Computed values

Calculations on Cu₅PdPt₂ (I4/mmm, no. 139) with DFT (r2SCAN) yield a plasma frequency of 5.51 eV, a Fermi velocity vF (rms) of 7.57 ×10⁵ m/s, an interconnect figure of merit ρλ of 13.2 ×10⁻¹⁶ Ω m², a lowest free-carrier plasma energy of 5.42 eV, a plasma frequency along the direction where it is highest of 5.56 eV and a best-axis ρλ of 13.1 ×10⁻¹⁶ Ω m².

With DFT (r2SCAN), we obtain for CaPdYZn (Amm2, no. 38) an absorption cross section per unit volume of a small sphere in water from 400 to 700 nm of 33 μm²/μm³ and an absorption cross section per unit volume of a small sphere in water from 700 to 1350 nm of 4.5 μm²/μm³.

With DFT (r2SCAN), we obtain for CoIr₄Ru (Cmc2₁, no. 36) an average Bader charge of Co of 0.49 e, an average Bader charge of Ru of 0.24 e and an average Bader charge of Ir of -0.18 e.

With DFT (r2SCAN), we obtain for GaRh₂Sr₂ (C2/c, no. 15) a shear modulus of 27.5 GPa, a Young's modulus E of 72.6 GPa, a Poisson's ratio (μ) of 0.32, a density ρ of 6.52 g cm⁻³, a bulk modulus of 66.7 GPa and a Ranganathan–Ostoja-Starzewski anisotropy index of 0.32.